First-principles data

Calculations on neutral antisite Y on the K sublattice in Fr₂KYBr₆ [No. 225] (40-atom host supercell) with PBEsol (remark: doubtful: the moment doesn't fit the electron count, so bands are partly filled on this k-mesh) yield a total magnetic moment per cell of 1.755 μ_B and a largest single-site spin moment (m_max) of 0.580 μ_B. With r2SCAN, we obtain for a neutral Fe vacancy (8-fold site) in FeCoAl [P3m1] (36-atom cell) (remark: doubtful) a total magnetic moment per cell of 40.48 μ_B. Calculations on a Cd atom occupying an In lattice site in ordered In₀.₅Ga₀.₅P [No. 166] (1 of 8 replaced) with B3PW91 (remark: doubtful) yield a total magnetic moment per cell of 0.000 μ_B and a largest single-site spin moment (m_max) of 0.000 μ_B. Calculations on Bi substituting for Hf in HfO2 [P42/nmc] (1 in 16) with r2SCAN yield a total magnetic moment per cell of 1 μ_B and a largest single-site spin moment (m_max) of 0.155 μ_B.